Computed values

clean W(110) surface, TaCl5 adsorbed on a full inhibitor layer of aniline (bound by aniline → C6H6N* + ½ H2; 2.7 per nm²), 1.48 nm² periodic slab model by optB88-vdW//r2SCAN+rVV10 (remark: not checked against measurements) -> energy of molecular adsorption, with negative values meaning bound -1.23 eV
bare Ru(0001), RuO4 adsorbed on a full inhibitor layer of octylphosphonic acid (bound by OctPO3H2 → PC8H18O3* + ½ H2; 5.7 per nm²), less one molecule per cell,, 1.57 nm² cell, gas at 10 Pa by transition-state theory on rev-vdW-DF2//r2SCAN+rVV10 (remark: not checked against measurements; the adsorbed precursor is ionized, so this holds only at about one per cell; the reference layer relaxed to a lower form; with estimated vibrations) -> log10 of the equilibrium fractional coverage of the molecular (non-dissociated) precursor state at 250 °C, ignoring its reactions -0.4
bare TiN(100), reaction [C4H9S]* + Si2Cl6 → Cl* + [C4H9S]Si(SiCl3)Cl2 at a full inhibitor layer of butanethiol (bound by BuSH → C4H9S* + ½ H2; 5.6 per nm²), 1.78 nm² cell by r2SCAN+rVV10 (remark: not checked against measurements; the reference layer relaxed to a lower form; the top may be a constrained point on the way into the layer) -> TS energy relative to separated reactants 3.11 eV
amorphous HfO2 with 6.7 OH per nm², carrying the product of O-H* + Ru(cymene)(chd) → O-Ru(cymene)(chd·H)*, H2 adsorbed, 1.19 nm² cell, gas at 10 Pa by transition-state theory on rev-vdW-DF2//r2SCAN+rVV10 (remark: not checked against measurements; one patch of a glass that a learned potential made) -> log10 of the equilibrium fractional coverage of the molecular (non-dissociated) precursor state at 250 °C, ignoring its reactions -8.1
amorphous SiO2 with 4.1 OH per 100 Å² of surface, reaction O-[C3H9Si]* + Y(MeCp)3 → O-Y(MeCp)2* + [C3H9Si]MeCp (Y(MeCp)3 = tris(methylcyclopentadienyl)yttrium) at a full inhibitor layer of (dimethylamino)trimethylsilane (bound by SiMe3(NMe2) + H* → SiC3H9* + C2H7N; 2.8 per nm²), 1.45 nm² periodic slab model by rev-vdW-DF2//r2SCAN+rVV10 (remark: not checked against measurements; a higher saddle may lie on the way; one patch of a glass that a learned potential made; the slab has a lower form) -> TS energy relative to separated reactants 3.05 eV, activation energy Ea referenced to the adsorbed state 3.74 eV
bare Cu(111), reaction Ta(NtBu)(NMe2)3 → C10H26N4Ta* + H* (by C-H scission; Ta(NtBu)(NMe2)3 = (tert-butylimido)tris(dimethylamido)tantalum), 1.48 nm² cell by optB88-vdW//r2SCAN+rVV10 (remark: r2SCAN+rVV10 missed its lab check on barriers) -> activation energy Ea referenced to the adsorbed state 1.01 eV, TS energy relative to separated reactants -0.61 eV
amorphous Al2O3 with 7.2 OH per nm², MoCl5 adsorbed on a full inhibitor layer of phenylphosphonic acid (bound by PhPO3H2 + OH* → PC6H6O3* + H2O; 3.6 per nm²), 1.11 nm² cell by transition-state theory on r2SCAN+rVV10 (remark: not checked against measurements; one patch of a glass that a learned potential made; the slab has a lower form; with estimated vibrations) -> activation energy for molecular desorption from the Arrhenius equation at 400 °C 0.81 eV, log₁₀ of the Arrhenius prefactor for desorption of the intact molecule, in s⁻¹, at 400 °C 16.5, log10 of the molecular desorption rate constant in s⁻¹ at 250 °C 8.7, log10 of the molecular desorption rate constant in s⁻¹ at 400 °C 10.5, log10 of the molecular desorption rate constant in s⁻¹ at 550 °C 11.6
bare Mo(110), reaction [C4H9S]* + Mo(CO)6 → [C4H9S]Mo(CO)5* + CO at a full inhibitor layer of butanethiol (bound by BuSH → C4H9S* + ½ H2; 5.9 per nm²), 1.54 nm² cell, gas at 10 Pa by transition-state theory on optB88-vdW//r2SCAN+rVV10 (remark: not checked against measurements; a structure isn't fully relaxed; from a constrained structure, not a true saddle; with estimated vibrations) -> log10(k/s⁻¹) from the adsorbed state at 250 °C -42.4